The (W_Hf–Si_Hf) defect complex in monoclinic HfO2 (charge 0, spin 1, about C1 symmetry, nucleus: Hf with 7 O at 2.03 to 2.30 Å, 3.32 Å from the atom with the most spin) was studied in r2SCAN on HSE06 geometries, where its N↑ − N↓ in the atom's Voronoi cell equals 0.005 electrons. Within PBEsol on HSE06 geometries, the (H_i–F_O) defect complex in zircon-type HfSiO4 (charge -1, spin 1/2, about C1 symmetry, nucleus: Hf with 7 O at 2.16 to 2.34 Å and 1 F at 2.26 Å, with the most spin) (remark: this charge is never the stable one) is found to have a N↑ − N↓ in the atom's Voronoi cell of 0.423 electrons. Within hybrid DFT (HSE06), the (La_Hf–F_O) defect complex in ordered Hf0.5Zr0.5O2 (space group Pc, no. 7) (polar orthorhombic phase, Hf and Zr in alternate (001) planes, charge +1, spin 1/2, on the O site with 1 Hf and 2 Zr at a mean 2.11 Å, about C1 symmetry, nucleus: La with 7 O at 2.29 to 2.98 Å and 1 F at 2.45 Å, part of the defect, 2.32 Å from the atom with the most spin) (remark: a lower, rearranged state exists) is found to have a N↑ − N↓ in the atom's Voronoi cell of 0.032 electrons, a s-orbital spin population in the atom's PAW sphere of 0.003 electrons, a PAW-sphere p spin population of the atom of 0.019 electrons, a d-orbital spin population in the atom's PAW sphere of 0.008 electrons and a f component of the site's PAW-sphere spin magnetisation of 0.005 electrons. Within r2SCAN on HSE06 geometries, the (V_Si–P_Si) defect complex in 3C-SiC (3C polytype, charge 0, spin 3/2, about Cs symmetry, nucleus: C with 1 P at 1.75 Å and 2 Si at 1.86 Å, 3.4 Å from the atom with the most spin) is found to have a N↑ − N↓ in the atom's Voronoi cell of 0.387 electrons. The Bi_Y defect in bixbyite Y2O3 (charge -1, spin 1/2, on the Y site with 6 O at a mean 2.28 Å, about C3 symmetry, nucleus: Y with 6 O at 2.19 to 2.38 Å, 3.56 Å from the atom with the most spin, mean of 3 alike) was studied in PBEsol on HSE06 geometries (remark: this charge is never the stable one), where its N↑ − N↓ in the atom's Voronoi cell equals 0.002 electrons. Within DD-PBE0 on HSE06 geometries, the (C_N–C_N) defect complex in AlN (charge -1, spin 1/2, about Cs symmetry, nucleus: Al with 3 N at 1.90 to 1.91 Å and 1 C at 1.96 Å, 4.71 Å from the atom with the most spin) is found to have a N↑ − N↓ in the atom's Voronoi cell of 0.049 electrons. Vanadium at the B position in BN (space group F-43m, no. 216) (charge +1, spin 1/2, about D2d symmetry, nucleus: V with 4 N at 1.79 Å, part of the defect and with the most spin) was studied in DD-PBE0 on HSE06 geometries, where its N↑ − N↓ in the atom's Voronoi cell equals 0.937 electrons. Within PBEsol on HSE06 geometries, the Ir_Si defect in zinc-blende Si0.5Ge0.5 (an ordered alloy, charge 0, spin 1/2, about C3v symmetry, nucleus: Ge with 1 Ir at 2.39 Å and 3 Si at 2.39 Å, 2.39 Å from the atom with the most spin) is found to have a N↑ − N↓ in the atom's Voronoi cell of 0.104 electrons. Within hybrid DFT (HSE06), Ti on Ga's site next to Zn on Ga's site in beta-Ga2O3 (space group C2/m) (charge +1, spin 1/2, on the Ga site with 4 O at a mean 1.84 Å and the Ga site with 6 O at a mean 2.00 Å, about C1 symmetry, nucleus: Ga with 4 O at 1.82 to 1.87 Å, 3.24 Å from the atom with the most spin) is found to have a N↑ − N↓ in the atom's Voronoi cell of -0.003 electrons, a s-orbital spin population in the atom's PAW sphere of -0.001 electrons, a PAW-sphere p spin population of the atom of -0.003 electrons and a d-orbital spin population in the atom's PAW sphere of 0.001 electrons. Pt on Si's site next to Zn on Si's site in diamond cubic Si (space group Fd-3m) (charge -1, spin 1/2, about Cs symmetry, nucleus: Si with 4 Si at 2.36 Å, 5.99 Å from the atom with the most spin, mean of 2 alike) was studied in r2SCAN on HSE06 geometries (remark: sensitive to the k-mesh), where its N↑ − N↓ in the atom's Voronoi cell equals 0.019 electrons. Rh on Ti's site in tetragonal SrTiO3 (space group I4/mcm) (charge +1, spin 1, about C1 symmetry, nucleus: Ti with 6 O at 1.85 to 2.14 Å, 3.99 Å from the atom with the most spin, mean of 2 alike) was studied in PBEsol on HSE06 geometries (remark: some of the distortion may be the host's own), where its N↑ − N↓ in the atom's Voronoi cell equals -0.003 electrons. The C_i defect in Ge (at the measured lattice, charge +1, spin 1/2, about C2v symmetry, nucleus: Ge with 1 C at 1.86 Å and 2 Ge at 2.39 Å, 1.86 Å from the atom with the most spin) was studied in hybrid DFT (HSE06), where its N↑ − N↓ in the atom's Voronoi cell equals -0.006 electrons, its s-orbital spin population in the atom's PAW sphere equals -0.005 electrons, its PAW-sphere p spin population of the atom equals -0.019 electrons and its d-orbital spin population in the atom's PAW sphere equals 0.016 electrons. Ga on Si's site next to S on O's site in α-quartz SiO2 (space group P3221) (charge +2, spin 1/2, about C1 symmetry, nucleus: Si with 3 O at 1.58 to 1.60 Å and 1 S at 2.35 Å, 2.35 Å from the atom with the most spin) was studied in DD-PBE0 on HSE06 geometries, where its N↑ − N↓ in the atom's Voronoi cell equals -0.002 electrons. The (Ti_Mg–Sc_Mg) defect complex in MgO (charge +1, spin 1, about C2v symmetry, nucleus: Sc with 6 O at 2.10 to 2.13 Å, part of the defect, 2.88 Å from the atom with the most spin) was studied in hybrid DFT (HSE06), where its N↑ − N↓ in the atom's Voronoi cell equals 0.125 electrons, its s-orbital spin population in the atom's PAW sphere equals 0.001 electrons, its PAW-sphere p spin population of the atom equals 0.003 electrons and its d-orbital spin population in the atom's PAW sphere equals 0.118 electrons.